{"formula": "InGaZnO4 (amorphous, low density, 5.24 g/cm³)", "case": "Ga atom (bonded to 4 O; 3.88 Å from the defect) at an O vacancy holding one H (charge +1; as H on metal; the missing O was bonded to 2 In and 1 Zn; nearest metals In at 2.0 Å, In at 2.1 Å, Zn at 2.2 Å, Zn at 3.1 Å and Ga at 3.2 Å)", "xc": "DFT (r2SCAN)", "remark": "such values missed their lab check; a learned potential made the glass; the sign means little, as η is near 1", "gallium-71 quadrupolar coupling C_Q [MHz]": 19.6, "η (EFG)": 0.95}